Calculated properties

Calculations on CsK2 [P63/mmc, #194] with r2SCAN yield a D(E) averaged from about 0.4 eV below to about 0.4 eV above EF of 0.795 states/eV per atom.
Calculations on FeCo3S8 [R-3, #148] with r2SCAN yield a D(E) averaged from about 0.4 eV below to about 0.4 eV above EF of 0.309 states/eV per atom, a spin polarisation in the vicinity of the Fermi level of 91.70 % and a largest on-site spin moment of 1.010 μ_B.
Calculations on NiAg4 [C2/m, #12] with PBE yield a D(E) averaged from about 0.4 eV below to about 0.4 eV above EF of 0.515 states/eV per atom.
Calculations on CoNi3Si8 [Cmmm] (+3% uniaxial strain along [010]) with LDA yield a D(E) averaged from about 0.4 eV below to about 0.4 eV above EF of 0.214 states/eV per atom.
With SCAN, we obtain for klockmannite CuSe (pressure: 3 GPa) a D(E) averaged from about 0.4 eV below to about 0.4 eV above EF of 0.305 states/eV per atom.
Calculations on Nb4AlC3 [P63/mmc, #194] (+0.75% strain applied along the [1-100] axis) with r2SCAN yield a D(E) averaged from about 0.4 eV below to about 0.4 eV above EF of 0.278 states/eV per atom.
With PBE, we obtain for Ag5Pb2O6 [P-31m, #162] a D(E) averaged from about 0.4 eV below to about 0.4 eV above EF of 0.103 states/eV per atom.
With PBE, we obtain for Hf3NbO8 [I-42m, #121] (-0.5% strain applied along the [001] axis) (remark: doubtful: the average over energy may be far from the value at the Fermi level itself, and can even change the other way) a D(E) averaged from about 0.4 eV below to about 0.4 eV above EF of 0.340 states/eV per atom.
With PBE, we obtain for TiNb5N6 [Cmmm, #65] a D(E) averaged from about 0.4 eV below to about 0.4 eV above EF of 0.482 states/eV per atom.
Calculations on Rb4Au7Sn2 [R-3m, #166] (-0.75% strain applied along the [0001] axis) with r²SCAN+D3(BJ) yield a D(E) averaged from about 0.4 eV below to about 0.4 eV above EF of 0.250 states/eV per atom.
Calculations on ordered Hf0.5Zr0.5As2 [Pmn21, #31] ((100) biaxial strain, ε = +3%) with rSCAN yield a D(E) averaged from about 0.4 eV below to about 0.4 eV above EF of 0.155 states/eV per atom.
Calculations on Fe3Co8Pd [P2/m, #10] ((010) biaxial strain, ε = -1%) with PBEsol yield a D(E) averaged from about 0.4 eV below to about 0.4 eV above EF of 1.112 states/eV per atom, a spin polarisation in the vicinity of the Fermi level of -42.79 %, a largest on-site spin moment of 2.603 μ_B, an energy relative to the unstrained structure of 1.848 meV atom⁻¹ and a mean in-plane stress (negative in compression) of -2.642 GPa.
Calculations on NbW3O8 [P2/m, #10] (cell parameters taken from NbTi3O8) with PBE yield a D(E) averaged from about 0.4 eV below to about 0.4 eV above EF of 0.568 states/eV per atom.
Calculations on La5Sn3 [P63/mcm, #193] (cell parameters taken from La5Pb3) with r2SCAN yield a D(E) averaged from about 0.4 eV below to about 0.4 eV above EF of 0.900 states/eV per atom.
Calculations on NbSi6C7 [R3m, #160] ((0001) biaxial strain, ε = -1%) with GFN1-xTB (tight binding) yield a D(E) averaged from about 0.4 eV below to about 0.4 eV above EF of 0.231 states/eV per atom.
With PBEsol, we obtain for ordered Zr0.25Ti0.75S2 [P-4m2, #115] a D(E) averaged from about 0.4 eV below to about 0.4 eV above EF of 0.251 states/eV per atom.
Calculations on GaAlBAs3 [P63mc, #186] with PBE+D3(BJ) yield a D(E) averaged from about 0.4 eV below to about 0.4 eV above EF of 0.361 states/eV per atom.
Calculations on Mn2CoNi [Pmmm, #47] ((001) biaxial strain, ε = +2%) with r2SCAN yield a D(E) averaged from about 0.4 eV below to about 0.4 eV above EF of 0.822 states/eV per atom, a spin polarisation in the vicinity of the Fermi level of -45.76 % and a largest on-site spin moment of 3.355 μ_B.
With r2SCAN, we obtain for KOs2S6 [Fd-3m] (at 4 GPa) a D(E) averaged from about 0.4 eV below to about 0.4 eV above EF of 0.738 states/eV per atom.
With GFN1-xTB (tight binding), we obtain for TaPt3S6Se2 [P2/m, #10] ((100) biaxial strain, ε = +2%) (remark: doubtful: the average over energy may be far from the value at the Fermi level itself, and can even change the other way) a D(E) averaged from about 0.4 eV below to about 0.4 eV above EF of 0.358 states/eV per atom.
With PBEsol, we obtain for Au10SnBi [C2, #5] (-0.8% strain applied along the [100] axis) a D(E) averaged from about 0.4 eV below to about 0.4 eV above EF of 0.307 states/eV per atom.
With PBE, we obtain for bcc In a D(E) averaged from about 0.4 eV below to about 0.4 eV above EF of 0.480 states/eV per atom and a relative energy vs. the R-3m polymorph of 2.82 meV atom⁻¹.
With PBE+rVV10L, we obtain for FeGa4 [Im-3m] (remark: doubtful) a D(E) averaged from about 0.4 eV below to about 0.4 eV above EF of 0.765 states/eV per atom, a G_Hill of 53.23 GPa, an E_Hill of 135.3 GPa, a second-order elastic constant C11 of 165.4 GPa, a second-order elastic constant C12 of 65.10 GPa and a second-order elastic constant C44 of 55.39 GPa.
Calculations on Al2NCl [P3m1, #156] with r2SCAN (remark: doubtful) yield a D(E) averaged from about 0.4 eV below to about 0.4 eV above EF of 0.092 states/eV per atom.
With PBEsol, we obtain for Hf2NbTiO8 [P-42m, #111] (remark: doubtful: the run may have ended in a false, metastable or unconverged electronic or spin state) a D(E) averaged from about 0.4 eV below to about 0.4 eV above EF of 0.369 states/eV per atom and a largest on-site spin moment of 0.001 μ_B.
With vdW-DF-C09, we obtain for HfVS4 [P-6m2, #187] (spins antiparallel between neighbouring (0001) planes) a D(E) averaged from about 0.4 eV below to about 0.4 eV above EF of 0.405 states/eV per atom and a largest on-site spin moment of 0.645 μ_B.
With LDA, we obtain for Y2Sc5N7 [R-3m, #166] (under biaxial strain of +3% in the (0001) plane, other dimensions fixed) a D(E) averaged from about 0.4 eV below to about 0.4 eV above EF of 0.045 states/eV per atom, an energy relative to the unstrained structure of 31.56 meV atom⁻¹ and a mean in-plane stress (negative in compression) of 13.72 GPa.
With r2SCAN, we obtain for ordered W0.5Mo0.5N [Cc, #9] a D(E) averaged from about 0.4 eV below to about 0.4 eV above EF of 0.314 states/eV per atom.
Calculations on HfV3O8 [Immm] (at 3 GPa) with optB88-vdW yield a D(E) averaged from about 0.4 eV below to about 0.4 eV above EF of 0.470 states/eV per atom, a spin polarisation in the vicinity of the Fermi level of 94.61 % and a largest on-site spin moment of 1.055 μ_B.
Calculations on Hf5Ge3 [P63/mcm] with r2SCAN yield a D(E) averaged from about 0.4 eV below to about 0.4 eV above EF of 0.451 states/eV per atom.
Calculations on NbRu3O8 [Cmmm, #65] (pressure: 4 GPa) with PBEsol yield a D(E) averaged from about 0.4 eV below to about 0.4 eV above EF of 0.521 states/eV per atom.
With PBE, we obtain for TaAl12 [Im-3, #204] a D(E) averaged from about 0.4 eV below to about 0.4 eV above EF of 0.460 states/eV per atom.